compound	symmetry	theory	result
strontium gold scandium telluride SrAuScTe₃	P2₁/m	r²SCAN+rVV10	formation energy per atom -1.3 eV/atom
Mg-Au-In compound MgAu₅In₂	I4/mmm	DFT-r2SCAN	lightness (L*) 92; a* coordinate in CIELAB color space -2; colour coordinate b* 3; CIELAB chroma C* 4
LiScPaS4	Imma	DFT-r2SCAN	V/N 24 Å3/atom
Sc-Ru-Pt-Ga compound Sc₂RuPtGa₄	Amm2	DFT-r2SCAN	formation energy per atom -0.7 eV/atom
Li₂CoP₄O₁₂	C2/c	r²SCAN+U	VBM offset between the two spin channels 0.54 eV; spin splitting between the conduction band edges 1.12 eV
lithium chromium vanadium oxide Li₄CrVO₆	C2	DFT-HSE06	calculated minimum vertical gap between the valence and conduction bands 2.49 eV
aluminum vanadium tungsten oxide AlVWO₆	P3̄1c	r²SCAN+U	principal component of the electric field gradient at the aluminum site 0.061 ×10²¹ V/m²; asymmetry parameter of the electric field gradient at Al 0.00; Al NQCC (absolute value) 0.216 MHz; highest zero-field quadrupole resonance frequency of the Al nuclei 0.065 MHz; principal component of the electric field gradient at the vanadium site 7.76 ×10²¹ V/m²; asymmetry parameter of the electric field gradient at V 0.00
Sc-Zn-Al compound ScZnAl	Immm	DFT-r2SCAN	(ρλ)_max (worst transport axis) 12.8 ×10⁻¹⁶ Ω m²; transport spin polarisation -3 %